formula & symmetry & method & heat of formation [eV/atom] \\
\hline
Ba2SrCaSe3S & P1, #1 & HSE06 & -2.24 \\